amorphous Ga-Zn oxide (Ga:Zn = 1:2), O atom (bonded to 1 Ga and 3 Zn; 3.89 Å from the defect) at an O vacancy (charge 0; the missing O was bonded to 1 Ga and 3 Zn; nearest metals Ga at 1.4 Å, Zn at 2.0 Å, Zn at 2.4 Å, Zn at 2.5 Å and Ga at 3.4 Å) | LAK on r²SCAN geometries (remark: such values missed their lab check; a learned potential made the glass; includes a lasting rearrangement of the glass) | quadrupole coupling C_Q of ¹⁷O -2.06 MHz
reaction SiH4* → SiH3* + H* on Si-terminated C54-TiSi2(111) precovered with 3.9 (Cp) per nm², surface cell area 1.82 nm² | harmonic transition-state theory on RPBE//rev-vdW-DF2 (remark: the layer has a lower arrangement that the search missed; the saddle has no imaginary mode on a rigid slab; the barrier may be too low, as DFT didn't follow the whole path) | log10 of the reaction probability per collision from the gas (300 °C, if the layer doesn't block it) -19.0
clean tantalum (110) surface, ordered monolayer of the phosphonic acid C11H25O4P (R-PO(OH)2 → RPO3H* + ½ H2, R = 11-hydroxyundecyl) | optB88-vdW on rev-vdW-DF2 geometries (remark: this kind of calculation missed its lab check) | packing density with the lowest energy per molecule (out of 3.72, 4.35 and 5.21) 4.35 molecules/nm²
precursor complex in the gas-phase ligand metathesis of Co(CH2CHCH2)(CO)3 with AlH(CH3)2 giving CoH(CO)3 and Al(CH2CHCH2)(CH3)2, spin singlet | r²SCAN-D4//ωB97X-D3(BJ) (remark: not checked against measurements) | enthalpy at 298 K relative to the separated reactants -28.3 kJ/mol
shorted MIM capacitor with a wurtzite Al0.67Sc0.33N(0001) dielectric and W(110) electrodes, 8 cation planes thick, ordered alloy with zigzag chains of the rarer cation, bcc W strained to fit the film, abrupt single-domain model, with 1/3 N removed for each outermost cation at its top interface, at the top electrode | LDA on r²SCAN+rVV10 geometries (remark: the same calculation in r2SCAN+rVV10 missed its lab check; includes any change in the interface's bonding) | change in the electron barrier on polarization switching (pointing away from the electrode minus toward it) -0.14 eV
interstitial Ti solute atom in organically modified silicate glass (SiCOH) with two methyl groups to every three Si, defect charge +1, EF at mid-gap, mean over cells (lowest-energy site in each) | PBEsol on r²SCAN geometries (remark: not checked against measurements; the glass is a bond-switching model) | solution energy (against bulk Ti) 1.80 eV | solution energy (against a free Ti atom) -4.02 eV
regular C-C bond near the interface of SiO2 with the (0001) and (000-1) faces of 4H-SiC (model 4), 1.1 Å into the 4H-SiC from interface 1, the Si face, (0001), of 4H-SiC against SiO2, total charge +1, reaction: among the atoms of C-H-C, a step that breaks C-H and forms C-C and O-H | r2SCAN (remark: one path at one site in one model; the products have a lower arrangement; not checked against measurements) | reaction energy (final less initial state) 0.36 eV
alpha-gallium nitride, Mn_{Ga}-Si_{Ga} associate, charge +1, Cs symmetry, local vibrational mode: the 6th highest of 8, in a phonon gap | r2SCAN (remark: its lab check passed, but had no case like this) | isotope shift of the harmonic wavenumber (³⁰Si in place of ²⁸Si at the defect's Si) -5.6 cm-1
bulk AlAs (F-43m) in which 3.12% of the arsenic sites are occupied by silicon (impurity density 6.8×10²⁰ cm⁻³), non-SOC calculation, ordered array of neutral impurities, host at its undoped r2SCAN lattice constants | HSE06 on r²SCAN geometries (remark: not checked against measurements) | shift on doping of the lowest level into which the valence band edge splits -0.436 eV | spectral weight of the lowest level into which the valence band edge splits 14 % | shift on doping of the second-lowest level into which the valence band edge splits 0.179 eV | spectral weight of the second-lowest level into which the valence band edge splits 86 %
Al7BN8 (Cm), Pt_{i} center, alloy with ordered site occupancies | G0W0 from r²SCAN + r²SCAN relaxation energies (remark: a lower state may be missing; spin-orbit coupling matters here, and is left out; less sure for a partly filled d or f shell; the host's gap may be too narrow; not converged with the cell's size; not checked against measurements) | transition level above valence band (+2/+1) 1.08 eV | transition level above valence band (+1/0) 1.56 eV | transition level above valence band (0/-2) 4.93 eV
amorphous-phase Y2O3, one triplet O2 molecule | r²SCAN+rVV10 (remark: not checked against measurements; a learned potential made the glass; the search can miss sites where the gas takes an electron or reacts; in some cells counted from a lower form of the glass, or the gas is partly an ion, which semilocal DFT favours, or some of the gas's spin passes to the glass, or another electronic state may be lower) | solution energy at the lowest site (from the free gas, negative if bound, median over 5 cells) 0.08 eV | solution energy at the lowest site with zero-point energy (from the free gas, negative if bound, median over 5 cells) 0.12 eV
amorphous SiO2 with 4.1 OH per nm², etch step (*O)2SiF2 + H(g) → (*O)SiHF2 + *O• (H• breaking the Si-O back bond, from the Si side; once the site has reacted with 1 HF), at a site with one Si that starts bonded to F at 1.57, F at 1.58, O at 1.60 and O at 1.61 Å, whose 1.61 Å bond breaks, 1.45 nm² cell | r²SCAN+rVV10 (remark: this method missed its lab check on barriers; a lower path may exist; one patch of a glass that a learned potential made; one site of one small amorphous model; semilocal DFT tends to lower or remove radicals' barriers; the saddle may be that of another motion; the surface is metastable, as it has a lower form) | activation barrier (from the adsorbed state) 2.26 eV | transition-state energy (relative to the separated reactants) 2.15 eV | reverse barrier (from an intermediate) 0.23 eV | overall barrier (largest rise from any state to a later one) 2.26 eV
α-Al2O3 (R-3c), Ge on Al's site next to Mg on Al's site, charge -1, spin 1/2, about C3 symmetry, nucleus: Ge with 6 O at 2.02 to 2.04 Å, part of the defect and with the most spin | DD-PBE0 on HSE06 geometries (remark: this charge is never the stable one; the isotropic part lacks core polarization) | isotropic ⁷³Ge hyperfine coupling a -1630 MHz | axial ⁷³Ge hyperfine coupling b (A∥ = a + 2b) -2.52 MHz
individual Cu atom on the (100) surface of Pt | r²SCAN+rVV10 | energy change on exchange with a surface atom 0.435 eV
pristine Ir(111), band of the rock of CH3 bonded to Ga (mixed with the rock of CH3 bonded to Ir; the highest in wavenumber of 3 such; one mode per cell) at the reacting site after the step GaMe3 → GaMe2* + Me*, cell area 1.0 nm² | r²SCAN+rVV10 (remark: the product may have lower forms) | share of the named motion in the band 66 %
Cd-Te bond breaking by HCl(aq) in CdTe modeled as a Cd(OH)(H2O)2-TeH cluster, route starting with metal binding of the new group, in 1 M pre-associated etchant with 3 extra explicit solvent waters | r²SCAN-D4/SMD//B3LYP-D4 (remark: this method missed its lab check; a structure keeps a stray imaginary mode; includes the metal's uptake of water; the metal may hold too few waters) | Gibbs energy of the reactant complex relative to the separated reactants (25 °C) -69.3 kJ/mol | Gibbs energy of the first transition state relative to the separated reactants (Cd-Cl forms, 25 °C) -59.1 kJ/mol | Gibbs energy of the intermediate relative to the separated reactants (with the bond whole and a new group other than water on the metal, 25 °C) -84.3 kJ/mol | Gibbs energy of the second transition state relative to the separated reactants (Cd-Te breaks, 25 °C) -24.5 kJ/mol | Gibbs energy of the product complex relative to the separated reactants (25 °C) -37.6 kJ/mol